Calculated properties

SnGeS4 (I-4), +0.8% uniaxial strain along [100] / DFT (PBE) (remark: doubtful) / harmonic average of the effective mass of holes over crystal directions 0.612 m_e
K2ClBr (No. 123), at a pressure of 4.5 GPa / SCAN / harmonic average of the effective mass of holes over crystal directions 1.154 m_e
NiTiO3 (No. 161) / mBJ (remark: doubtful) / harmonic average of the effective mass of holes over crystal directions 4.881 m_e
α-PbO2-type SnO2 / DFT (PBE) (remark: doubtful) / harmonic average of the effective mass of holes over crystal directions 2.352 m_e
jadeite (NaAlSi2O6) (C2/c), -1.5% biaxial strain in the (001) plane / DFT (PBE) (remark: doubtful) / harmonic average of the effective mass of holes over crystal directions 2.921 m_e
Rb2AgSbCl6 (No. 225), (111)-plane biaxial strain: +1.2% / r2SCAN meta-GGA / harmonic average of the effective mass of holes over crystal directions 0.394 m_e / E_strained − E_unstrained 0.755 meV/atom / avg. in-plane stress (+ = tension) 0.404 GPa
ZrSiC2 (P3m1) / DFT (PBEsol) / harmonic average of the effective mass of holes over crystal directions 0.478 m_e
Cs2Sr2BrCl5 (I4/mmm) / r2SCAN meta-GGA (remark: doubtful) / harmonic average of the effective mass of holes over crystal directions 1.770 m_e
Mg2ZnO3 (No. 187), (0001)-plane biaxial strain: -0.5% / DFT (PBE) / harmonic average of the effective mass of holes over crystal directions 1.739 m_e / E_strained − E_unstrained 0.471 meV/atom / avg. in-plane stress (+ = tension) -1.155 GPa
AgAlO2 (No. 194) / DFT (PBE) (remark: doubtful) / harmonic average of the effective mass of holes over crystal directions 2.340 m_e
Hg11Ga4P4Cl16 (C2/m), +1% uniaxial strain along [001] / DFT-LDA (remark: doubtful) / harmonic average of the effective mass of holes over crystal directions 3.223 m_e
SnSiC2 (P3m1) / DFT-LDA / harmonic average of the effective mass of holes over crystal directions 0.577 m_e / G_VRH 135.3 GPa / isotropic Young's modulus in the Voigt–Reuss–Hill (VRH) scheme 324.4 GPa / c11 378.0 GPa / c12 95.33 GPa
HfWO5 (Pm), +3.6% shear strain between [010] and [001] / AM05 / harmonic average of the effective mass of holes over crystal directions 1.976 m_e / E_strained − E_unstrained 2.287 meV/atom / tangential stress 1.592 GPa
Sn5ZnO6 (No. 8) / DFT (PBEsol) / harmonic average of the effective mass of holes over crystal directions 0.946 m_e
TiSiO4 (No. 216) / DFT (PBE) (remark: doubtful) / harmonic average of the effective mass of holes over crystal directions 1.675 m_e
Pb2ZrTiO6 (P4/mmm) / DFT (PBEsol) (remark: doubtful) / harmonic average of the effective mass of holes over crystal directions 0.457 m_e
MgZnO2 (R-3m), -2% biaxial strain in the (0001) plane / DFT (PBE) / harmonic average of the effective mass of holes over crystal directions 1.060 m_e / E_strained − E_unstrained 9.094 meV/atom / avg. in-plane stress (+ = tension) -7.327 GPa
LaCuOSe (No. 129), (110)-plane biaxial strain: -0.5% / AM05 / harmonic average of the effective mass of holes over crystal directions 0.563 m_e / E_strained − E_unstrained 0.370 meV/atom / avg. in-plane stress (+ = tension) -0.683 GPa; vs lab value: LaCuOSe (P4/nmm): hole mass 1.6 m_e (film, 1.7e+21 carriers per cm³, Mg-doped, degenerate, Drude analysis with Hall data, free-carrier absorption)
MgZnSi2N4 (No. 7) / DFT-LDA / harmonic average of the effective mass of holes over crystal directions 1.129 m_e
ScIn2AlO6 (No. 146) / DFT (PBE) (remark: doubtful) / harmonic average of the effective mass of holes over crystal directions 2.289 m_e
trirutile ZnTa2O6 / DFT (PBE) / harmonic average of the effective mass of holes over crystal directions 1.795 m_e
Sb2SSeTe (No. 160) / DFT-LDA / harmonic average of the effective mass of holes over crystal directions 0.196 m_e
Hf2S3Se (No. 156), (0001)-plane biaxial strain: -1.5% / PBE+D3(BJ) (remark: doubtful: the gap is so narrow that the bands may be inverted) / harmonic average of the effective mass of holes over crystal directions 0.286 m_e
InGa2P3 (No. 119), shear strain of +6.75% between the [100] and [001] directions / GLLB-SC / harmonic average of the effective mass of holes over crystal directions 0.258 m_e